Simulation summary

formula & symmetry & functional & remark & result \\
\hline
AlB2-type ScB2 & P6/mmm & DFT-r2SCAN & not checked against measurements & square of the intraband plasma energy along the a axis 32.4 eV²; (ħω_p,c)² 28.3 eV² \\
β-brass (CuZn) & - & DFT-PBEsol & not checked against measurements & squared Drude plasma energy 94.8 eV² \\
MgPd5P & P4/mmm & DFT-PBEsol & not checked against measurements & square of the intraband plasma energy along the a axis 14.2 eV²; (ħω_p,c)² 21.0 eV² \\
Al4Ca & I4/mmm & DFT-PBEsol & not checked against measurements & square of the intraband plasma energy along the a axis 28.1 eV²; (ħω_p,c)² 11.0 eV² \\
Pt2Al3 & P-3m1 & RPBE & not checked against measurements & square of the intraband plasma energy along the a axis 33.9 eV²; (ħω_p,c)² 17.8 eV² \\
rock-salt YS & Fm-3m & RPBE & not checked against measurements & squared Drude plasma energy 43.4 eV² \\
Li2PtGa & F-43m & r2SCAN+SOC & not checked against measurements & squared Drude plasma energy 53.3 eV² \\
MgAu2Ga & P63/mmc & DFT-r2SCAN & not checked against measurements & square of the intraband plasma energy along the a axis 54.5 eV²; (ħω_p,c)² 18.6 eV² \\